formula; space group; method; remark; result
Pd5C3Bi; C2/c, monoclinic; DFT (r2SCAN); -; computed band gap 0.0 eV
Cr5Ge; I4/mmm, tetragonal; DFT (r2SCAN); -; net moment 0.3 μB per atom
germanium nitride; Imma, orthorhombic; hybrid DFT (HSE06); -; computed least direct gap 2.05 eV
CrNiC; Pc, monoclinic; DFT (r2SCAN); -; energy of formation 0.1 eV per atom
Al2SeO6; P2_12_12, orthorhombic; hybrid DFT (HSE06); -; energy of formation -1.9 eV per atom
NbWS5; P2_1, monoclinic; r2SCAN+rVV10; -; volume 19 Å³ per atom
Ba2CoNi4Ge4; C2/m; DFT (r2SCAN); -; "density 6.70 g/cm³; energy above competing phases 41 meV/atom; cohesive energy 4.32 eV/atom; states at Fermi level 0.54 per eV per atom"
NaCaNi2Ti8N12; C2/m, monoclinic; DFT (r2SCAN); the magnetic order is undecided; net moment 0.1 μB per atom